Computed values

Task: estimate the LAK on r2SCAN geometries result for an O atom (bonded to 1 Ga and 2 Zn at 1.81 to 1.99 Å) in underdense amorphous InGaZnO$_4$ of density 4.75 g/cm³ (defect-free, quenched sample 3) (remark: such values missed their lab check; a learned potential made the glass).
Answer: quadrupole coupling C_Q of ¹⁷O 5.25 MHz